Y2Mn4Co3C3 (C2/c) by r²SCAN => average volume per atom 12.5 Å3/atom
Nb6AlSn (Pm-3) by r²SCAN => average volume per atom 18.0 Å3/atom
Ca2YRuO6 (P21/c) by r²SCAN => average volume per atom 12.7 Å3/atom
Sc3OS (Cmcm) by r²SCAN => average volume per atom 16.4 Å3/atom